Computed values

According to WC, Ge4BiSb3Se10 (Pm) (remark: doubtful: it includes the strain energy of another functional's geometry) has a mixing enthalpy with respect to Cm Ge2Sb2Se5 and Cm Ge2Bi2Se5 of 1.341 meV/atom.